Simulation summary

With PBEsol + Boltzmann transport with a constant mean free path, we obtain for Sc3GaC [Pm-3m] (r2SCAN structure) (remark: not checked against measurements; its Fermi surface is small, so slight doping could change this greatly) a transverse ordinary magnetoresistance Δρ/ρ0 (three-axis mean, B × mean free path = 100 T·nm) of 5.9 %, a transverse ordinary magnetoresistance Δρ/ρ0 (three-axis mean, B × mean free path = 1000 T·nm) of 170 %, an orbital contribution to the longitudinal magnetoresistance at Bλ = 100 T nm, averaged over x, y and z of 1.1 % and an orbital contribution to the longitudinal magnetoresistance at Bλ = 1000 T nm, averaged over x, y and z of 8.6 %.

Calculations on La₇Pd₃ [No. 186] (geometry optimized at the r²SCAN level) with r2SCAN with spin–orbit coupling + Boltzmann transport with a constant mean free path (remark: not checked against measurements) yield a transverse ordinary magnetoresistance Δρ/ρ0 (three-axis mean, B × mean free path = 100 T·nm) of 4.9 %, a transverse ordinary magnetoresistance Δρ/ρ0 (three-axis mean, B × mean free path = 1000 T·nm) of 130 %, an orbital contribution to the longitudinal magnetoresistance at Bλ = 100 T nm, averaged over x, y and z of 2.2 % and an orbital contribution to the longitudinal magnetoresistance at Bλ = 1000 T nm, averaged over x, y and z of 37 %.

With HSE06 + Boltzmann transport with a constant mean free path, we obtain for TiNiAs [No. 62] (r2SCAN cell and atomic positions, with c > a > b) (remark: not checked against measurements) a transverse ordinary magnetoresistance Δρ/ρ0 (three-axis mean, B × mean free path = 100 T·nm) of 2.4 %, a transverse ordinary magnetoresistance Δρ/ρ0 (three-axis mean, B × mean free path = 1000 T·nm) of 53 %, an orbital contribution to the longitudinal magnetoresistance at Bλ = 100 T nm, averaged over x, y and z of 1.5 % and an orbital contribution to the longitudinal magnetoresistance at Bλ = 1000 T nm, averaged over x, y and z of 33 %.

Calculations on Mg₃Au [No. 165] (geometry optimized at the r²SCAN level) with r2SCAN + Boltzmann transport with a constant mean free path (remark: not checked against measurements) yield a transverse ordinary magnetoresistance Δρ/ρ0 (three-axis mean, B × mean free path = 100 T·nm) of 8.7 %, a transverse ordinary magnetoresistance Δρ/ρ0 (three-axis mean, B × mean free path = 1000 T·nm) of 110 %, an orbital contribution to the longitudinal magnetoresistance at Bλ = 100 T nm, averaged over x, y and z of 4.8 % and an orbital contribution to the longitudinal magnetoresistance at Bλ = 1000 T nm, averaged over x, y and z of 40 %.

Calculations on B2 YCu (geometry optimized at the r²SCAN level) with r2SCAN + Boltzmann transport with a constant mean free path (remark: not checked against measurements) yield a transverse ordinary magnetoresistance Δρ/ρ0 (three-axis mean, B × mean free path = 100 T·nm) of 0.33 %, a transverse ordinary magnetoresistance Δρ/ρ0 (three-axis mean, B × mean free path = 1000 T·nm) of 16 %, an orbital contribution to the longitudinal magnetoresistance at Bλ = 100 T nm, averaged over x, y and z of 0.062 % and an orbital contribution to the longitudinal magnetoresistance at Bλ = 1000 T nm, averaged over x, y and z of 1.6 %.

Calculations on Heusler LiPd₂Ge (geometry optimized at the r²SCAN level) with LAK + Boltzmann transport with a constant mean free path (remark: not checked against measurements; the lattice has imaginary phonons at 295 K in one or more functionals) yield a transverse ordinary magnetoresistance Δρ/ρ0 (three-axis mean, B × mean free path = 100 T·nm) of 0.50 %, a transverse ordinary magnetoresistance Δρ/ρ0 (three-axis mean, B × mean free path = 1000 T·nm) of 18 %, an orbital contribution to the longitudinal magnetoresistance at Bλ = 100 T nm, averaged over x, y and z of 0.097 % and an orbital contribution to the longitudinal magnetoresistance at Bλ = 1000 T nm, averaged over x, y and z of 3.7 %.

With r2SCAN + Boltzmann transport with a constant mean free path, we obtain for W3CoB3 [Cmcm] (r2SCAN structure, axes a < b < c) (remark: not checked against measurements) a transverse ordinary magnetoresistance Δρ/ρ0 (three-axis mean, B × mean free path = 100 T·nm) of 4.5 %, a transverse ordinary magnetoresistance Δρ/ρ0 (three-axis mean, B × mean free path = 1000 T·nm) of 95 %, an orbital contribution to the longitudinal magnetoresistance at Bλ = 100 T nm, averaged over x, y and z of 2.3 % and an orbital contribution to the longitudinal magnetoresistance at Bλ = 1000 T nm, averaged over x, y and z of 32 %.

Calculations on CsCl-type nickel monoaluminide (geometry optimized at the r²SCAN level) with r2SCAN + Boltzmann transport with a constant mean free path (remark: not checked against measurements) yield a transverse ordinary magnetoresistance Δρ/ρ0 (three-axis mean, B × mean free path = 100 T·nm) of 0.45 %, a transverse ordinary magnetoresistance Δρ/ρ0 (three-axis mean, B × mean free path = 1000 T·nm) of 12 %, an orbital contribution to the longitudinal magnetoresistance at Bλ = 100 T nm, averaged over x, y and z of 0.11 % and an orbital contribution to the longitudinal magnetoresistance at Bλ = 1000 T nm, averaged over x, y and z of 4.8 %.

Calculations on MoAs2 [C2/m] (r2SCAN structure, axes b < c < a) with PBEsol + Boltzmann transport with a constant mean free path (remark: not checked against measurements) yield a transverse ordinary magnetoresistance Δρ/ρ0 (three-axis mean, B × mean free path = 100 T·nm) of 1.3 %, a transverse ordinary magnetoresistance Δρ/ρ0 (three-axis mean, B × mean free path = 1000 T·nm) of 47 %, an orbital contribution to the longitudinal magnetoresistance at Bλ = 100 T nm, averaged over x, y and z of 0.64 % and an orbital contribution to the longitudinal magnetoresistance at Bλ = 1000 T nm, averaged over x, y and z of 21 %.

Calculations on LiRuIn2 [Fm-3m] (r2SCAN structure) with LAK + Boltzmann transport with a constant mean free path (remark: not checked against measurements) yield a transverse ordinary magnetoresistance Δρ/ρ0 (three-axis mean, B × mean free path = 100 T·nm) of 0.39 %, a transverse ordinary magnetoresistance Δρ/ρ0 (three-axis mean, B × mean free path = 1000 T·nm) of 16 %, an orbital contribution to the longitudinal magnetoresistance at Bλ = 100 T nm, averaged over x, y and z of 0.22 % and an orbital contribution to the longitudinal magnetoresistance at Bλ = 1000 T nm, averaged over x, y and z of 7.6 %.

Calculations on SrAg₂Si₂ [No. 139] (geometry optimized at the r²SCAN level) with LAK + Boltzmann transport with a constant mean free path (remark: not checked against measurements) yield a transverse ordinary magnetoresistance Δρ/ρ0 (three-axis mean, B × mean free path = 100 T·nm) of 0.41 %, a transverse ordinary magnetoresistance Δρ/ρ0 (three-axis mean, B × mean free path = 1000 T·nm) of 19 %, an orbital contribution to the longitudinal magnetoresistance at Bλ = 100 T nm, averaged over x, y and z of 0.24 % and an orbital contribution to the longitudinal magnetoresistance at Bλ = 1000 T nm, averaged over x, y and z of 12 %.

Calculations on La5Pb3P [P63/mcm] (r2SCAN structure) with r2SCAN + Boltzmann transport with a constant mean free path (remark: not checked against measurements; its Fermi surface is small, so slight doping could change this greatly) yield a transverse ordinary magnetoresistance Δρ/ρ0 (three-axis mean, B × mean free path = 100 T·nm) of 8.1 %, a transverse ordinary magnetoresistance Δρ/ρ0 (three-axis mean, B × mean free path = 1000 T·nm) of 260 %, an orbital contribution to the longitudinal magnetoresistance at Bλ = 100 T nm, averaged over x, y and z of 2.4 % and an orbital contribution to the longitudinal magnetoresistance at Bλ = 1000 T nm, averaged over x, y and z of 19 %.

With LAK + Boltzmann transport with a constant mean free path, we obtain for C14 Laves phase Li₂Ca (geometry optimized at the r²SCAN level) (remark: not checked against measurements) a transverse ordinary magnetoresistance Δρ/ρ0 (three-axis mean, B × mean free path = 100 T·nm) of 7.4 %, a transverse ordinary magnetoresistance Δρ/ρ0 (three-axis mean, B × mean free path = 1000 T·nm) of 110 %, an orbital contribution to the longitudinal magnetoresistance at Bλ = 100 T nm, averaged over x, y and z of 3.9 % and an orbital contribution to the longitudinal magnetoresistance at Bλ = 1000 T nm, averaged over x, y and z of 44 %.

With LAK + Boltzmann transport with a constant mean free path, we obtain for YPt₂Si₂ [No. 129] (geometry optimized at the r²SCAN level) (remark: not checked against measurements) a transverse ordinary magnetoresistance Δρ/ρ0 (three-axis mean, B × mean free path = 100 T·nm) of 2.7 %, a transverse ordinary magnetoresistance Δρ/ρ0 (three-axis mean, B × mean free path = 1000 T·nm) of 56 %, an orbital contribution to the longitudinal magnetoresistance at Bλ = 100 T nm, averaged over x, y and z of 1.1 % and an orbital contribution to the longitudinal magnetoresistance at Bλ = 1000 T nm, averaged over x, y and z of 15 %.

With r2SCAN with spin–orbit coupling + Boltzmann transport with a constant mean free path, we obtain for BaCuN [No. 15] (relaxed using the r2SCAN functional, b the shortest axis and a the longest) (remark: not checked against measurements; its Fermi surface is small, so slight doping could change this greatly; it has a gap, or nearly one, in some functional, so may be no metal) a transverse ordinary magnetoresistance Δρ/ρ0 (three-axis mean, B × mean free path = 100 T·nm) of 4.8 %, a transverse ordinary magnetoresistance Δρ/ρ0 (three-axis mean, B × mean free path = 1000 T·nm) of 210 %, an orbital contribution to the longitudinal magnetoresistance at Bλ = 100 T nm, averaged over x, y and z of 1.1 % and an orbital contribution to the longitudinal magnetoresistance at Bλ = 1000 T nm, averaged over x, y and z of 9.6 %.

With r2SCAN + Boltzmann transport with a constant mean free path, we obtain for Ta2V3Si [P63/mmc] (r2SCAN structure) (remark: not checked against measurements) a transverse ordinary magnetoresistance Δρ/ρ0 (three-axis mean, B × mean free path = 100 T·nm) of 3.0 %, a transverse ordinary magnetoresistance Δρ/ρ0 (three-axis mean, B × mean free path = 1000 T·nm) of 54 %, an orbital contribution to the longitudinal magnetoresistance at Bλ = 100 T nm, averaged over x, y and z of 1.2 % and an orbital contribution to the longitudinal magnetoresistance at Bλ = 1000 T nm, averaged over x, y and z of 21 %.

With HSE06 + Boltzmann transport with a constant mean free path, we obtain for hexagonal tungsten carbide (geometry optimized at the r²SCAN level) (remark: not checked against measurements) a transverse ordinary magnetoresistance Δρ/ρ0 (three-axis mean, B × mean free path = 100 T·nm) of 0.68 %, a transverse ordinary magnetoresistance Δρ/ρ0 (three-axis mean, B × mean free path = 1000 T·nm) of 41 %, an orbital contribution to the longitudinal magnetoresistance at Bλ = 100 T nm, averaged over x, y and z of 0.030 % and an orbital contribution to the longitudinal magnetoresistance at Bλ = 1000 T nm, averaged over x, y and z of 0.75 %.

With r2SCAN with spin–orbit coupling + Boltzmann transport with a constant mean free path, we obtain for IrCuAl₂ [No. 67] (structure optimized with r2SCAN, axes chosen so that b > c > a) (remark: not checked against measurements) a transverse ordinary magnetoresistance Δρ/ρ0 (three-axis mean, B × mean free path = 100 T·nm) of 0.83 %, a transverse ordinary magnetoresistance Δρ/ρ0 (three-axis mean, B × mean free path = 1000 T·nm) of 43 %, an orbital contribution to the longitudinal magnetoresistance at Bλ = 100 T nm, averaged over x, y and z of 0.39 % and an orbital contribution to the longitudinal magnetoresistance at Bλ = 1000 T nm, averaged over x, y and z of 9.6 %.

With r2SCAN + Boltzmann transport with a constant mean free path, we obtain for TiCu4 [Pnma] (r2SCAN structure, axes b < a < c) (remark: not checked against measurements) a transverse ordinary magnetoresistance Δρ/ρ0 (three-axis mean, B × mean free path = 100 T·nm) of 2.0 %, a transverse ordinary magnetoresistance Δρ/ρ0 (three-axis mean, B × mean free path = 1000 T·nm) of 47 %, an orbital contribution to the longitudinal magnetoresistance at Bλ = 100 T nm, averaged over x, y and z of 1.2 % and an orbital contribution to the longitudinal magnetoresistance at Bλ = 1000 T nm, averaged over x, y and z of 20 %.

Calculations on YCu₄In [No. 216] (geometry optimized at the r²SCAN level) with r2SCAN with spin–orbit coupling + Boltzmann transport with a constant mean free path (remark: not checked against measurements; its Fermi surface is small, so slight doping could change this greatly) yield a transverse ordinary magnetoresistance Δρ/ρ0 (three-axis mean, B × mean free path = 100 T·nm) of 5.1 %, a transverse ordinary magnetoresistance Δρ/ρ0 (three-axis mean, B × mean free path = 1000 T·nm) of 280 %, an orbital contribution to the longitudinal magnetoresistance at Bλ = 100 T nm, averaged over x, y and z of 0.26 % and an orbital contribution to the longitudinal magnetoresistance at Bλ = 1000 T nm, averaged over x, y and z of 2.8 %.

Calculations on diniobium carbide [No. 164] (geometry optimized at the r²SCAN level) with r2SCAN + Boltzmann transport with a constant mean free path (remark: not checked against measurements; the lattice has imaginary phonons at 295 K in one or more functionals) yield a transverse ordinary magnetoresistance Δρ/ρ0 (three-axis mean, B × mean free path = 100 T·nm) of 2.8 %, a transverse ordinary magnetoresistance Δρ/ρ0 (three-axis mean, B × mean free path = 1000 T·nm) of 87 %, an orbital contribution to the longitudinal magnetoresistance at Bλ = 100 T nm, averaged over x, y and z of 1.9 % and an orbital contribution to the longitudinal magnetoresistance at Bλ = 1000 T nm, averaged over x, y and z of 43 %.

Calculations on LaRh₃Si₂ [No. 191] (geometry optimized at the r²SCAN level) with HSE06 + Boltzmann transport with a constant mean free path (remark: not checked against measurements) yield a transverse ordinary magnetoresistance Δρ/ρ0 (three-axis mean, B × mean free path = 100 T·nm) of 0.94 %, a transverse ordinary magnetoresistance Δρ/ρ0 (three-axis mean, B × mean free path = 1000 T·nm) of 23 %, an orbital contribution to the longitudinal magnetoresistance at Bλ = 100 T nm, averaged over x, y and z of 0.49 % and an orbital contribution to the longitudinal magnetoresistance at Bλ = 1000 T nm, averaged over x, y and z of 11 %.

With PBEsol + Boltzmann transport with a constant mean free path, we obtain for trinickel boride [No. 62] (DFT-r2SCAN optimised structure, c0 < a0 < b0) (remark: not checked against measurements) a transverse ordinary magnetoresistance Δρ/ρ0 (three-axis mean, B × mean free path = 100 T·nm) of 2.0 %, a transverse ordinary magnetoresistance Δρ/ρ0 (three-axis mean, B × mean free path = 1000 T·nm) of 41 %, an orbital contribution to the longitudinal magnetoresistance at Bλ = 100 T nm, averaged over x, y and z of 1.1 % and an orbital contribution to the longitudinal magnetoresistance at Bλ = 1000 T nm, averaged over x, y and z of 22 %.

Calculations on beta-MgPd₃ (geometry optimized at the r²SCAN level) with LAK + Boltzmann transport with a constant mean free path (remark: not checked against measurements) yield a transverse ordinary magnetoresistance Δρ/ρ0 (three-axis mean, B × mean free path = 100 T·nm) of 2.1 %, a transverse ordinary magnetoresistance Δρ/ρ0 (three-axis mean, B × mean free path = 1000 T·nm) of 46 %, an orbital contribution to the longitudinal magnetoresistance at Bλ = 100 T nm, averaged over x, y and z of 0.59 % and an orbital contribution to the longitudinal magnetoresistance at Bλ = 1000 T nm, averaged over x, y and z of 9.3 %.

With r2SCAN + Boltzmann transport with a constant mean free path, we obtain for NbVP [No. 62] (r2SCAN cell and atomic positions, with c > a > b) (remark: not checked against measurements) a transverse ordinary magnetoresistance Δρ/ρ0 (three-axis mean, B × mean free path = 100 T·nm) of 2.7 %, a transverse ordinary magnetoresistance Δρ/ρ0 (three-axis mean, B × mean free path = 1000 T·nm) of 60 %, an orbital contribution to the longitudinal magnetoresistance at Bλ = 100 T nm, averaged over x, y and z of 1.4 % and an orbital contribution to the longitudinal magnetoresistance at Bλ = 1000 T nm, averaged over x, y and z of 26 %.

With r2SCAN with spin–orbit coupling + Boltzmann transport with a constant mean free path, we obtain for ZrCuGeAs [No. 129] (geometry optimized at the r²SCAN level) (remark: not checked against measurements) a transverse ordinary magnetoresistance Δρ/ρ0 (three-axis mean, B × mean free path = 100 T·nm) of 4.4 %, a transverse ordinary magnetoresistance Δρ/ρ0 (three-axis mean, B × mean free path = 1000 T·nm) of 130 %, an orbital contribution to the longitudinal magnetoresistance at Bλ = 100 T nm, averaged over x, y and z of 2.4 % and an orbital contribution to the longitudinal magnetoresistance at Bλ = 1000 T nm, averaged over x, y and z of 68 %.

Calculations on Y₃AlC [No. 221] (geometry optimized at the r²SCAN level) with PBEsol + Boltzmann transport with a constant mean free path (remark: not checked against measurements; its Fermi surface is small, so slight doping could change this greatly) yield a transverse ordinary magnetoresistance Δρ/ρ0 (three-axis mean, B × mean free path = 100 T·nm) of 6.5 %, a transverse ordinary magnetoresistance Δρ/ρ0 (three-axis mean, B × mean free path = 1000 T·nm) of 150 %, an orbital contribution to the longitudinal magnetoresistance at Bλ = 100 T nm, averaged over x, y and z of 0.60 % and an orbital contribution to the longitudinal magnetoresistance at Bλ = 1000 T nm, averaged over x, y and z of 3.7 %.

With HSE06 + Boltzmann transport with a constant mean free path, we obtain for tantalum triselenide [No. 11] (r2SCAN cell and atomic positions, with c > a > b) (remark: not checked against measurements; without dispersion, so weakly bound layers or chains may lie too far apart; its Fermi surface is small, so slight doping could change this greatly) a transverse ordinary magnetoresistance Δρ/ρ0 (three-axis mean, B × mean free path = 100 T·nm) of 3.8 %, a transverse ordinary magnetoresistance Δρ/ρ0 (three-axis mean, B × mean free path = 1000 T·nm) of 150 %, an orbital contribution to the longitudinal magnetoresistance at Bλ = 100 T nm, averaged over x, y and z of 0.66 % and an orbital contribution to the longitudinal magnetoresistance at Bλ = 1000 T nm, averaged over x, y and z of 8.7 %.

With LAK + Boltzmann transport with a constant mean free path, we obtain for L12 ScPt₃ [No. 221] (geometry optimized at the r²SCAN level) (remark: not checked against measurements) a transverse ordinary magnetoresistance Δρ/ρ0 (three-axis mean, B × mean free path = 100 T·nm) of 0.91 %, a transverse ordinary magnetoresistance Δρ/ρ0 (three-axis mean, B × mean free path = 1000 T·nm) of 27 %, an orbital contribution to the longitudinal magnetoresistance at Bλ = 100 T nm, averaged over x, y and z of 0.59 % and an orbital contribution to the longitudinal magnetoresistance at Bλ = 1000 T nm, averaged over x, y and z of 22 %.

Calculations on YAl₂Ge₂ [No. 164] (geometry optimized at the r²SCAN level) with r2SCAN + Boltzmann transport with a constant mean free path (remark: not checked against measurements) yield a transverse ordinary magnetoresistance Δρ/ρ0 (three-axis mean, B × mean free path = 100 T·nm) of 0.74 %, a transverse ordinary magnetoresistance Δρ/ρ0 (three-axis mean, B × mean free path = 1000 T·nm) of 25 %, an orbital contribution to the longitudinal magnetoresistance at Bλ = 100 T nm, averaged over x, y and z of 0.57 % and an orbital contribution to the longitudinal magnetoresistance at Bλ = 1000 T nm, averaged over x, y and z of 25 %.

With PBEsol + Boltzmann transport with a constant mean free path, we obtain for Hf4Al3 [P6/mmm] (r2SCAN structure) (remark: not checked against measurements) a transverse ordinary magnetoresistance Δρ/ρ0 (three-axis mean, B × mean free path = 100 T·nm) of 2.2 %, a transverse ordinary magnetoresistance Δρ/ρ0 (three-axis mean, B × mean free path = 1000 T·nm) of 59 %, an orbital contribution to the longitudinal magnetoresistance at Bλ = 100 T nm, averaged over x, y and z of 0.64 % and an orbital contribution to the longitudinal magnetoresistance at Bλ = 1000 T nm, averaged over x, y and z of 17 %.

With LAK + Boltzmann transport with a constant mean free path, we obtain for Bi9I2 [P21/m] (r2SCAN structure, axes b < a < c) (remark: not checked against measurements; without dispersion, so weakly bound layers or chains may lie too far apart) a transverse ordinary magnetoresistance Δρ/ρ0 (three-axis mean, B × mean free path = 100 T·nm) of 3.8 %, a transverse ordinary magnetoresistance Δρ/ρ0 (three-axis mean, B × mean free path = 1000 T·nm) of 99 %, an orbital contribution to the longitudinal magnetoresistance at Bλ = 100 T nm, averaged over x, y and z of 2.2 % and an orbital contribution to the longitudinal magnetoresistance at Bλ = 1000 T nm, averaged over x, y and z of 41 %.